## tetragonal Sn8CoY2 [#123]
SevenNet-0 (machine-learned potential) results
atomic volume: 24.5 Å3/atom

## monoclinic NiPdGeSi [#6]
PBE results
atomic volume: 14.5 Å3/atom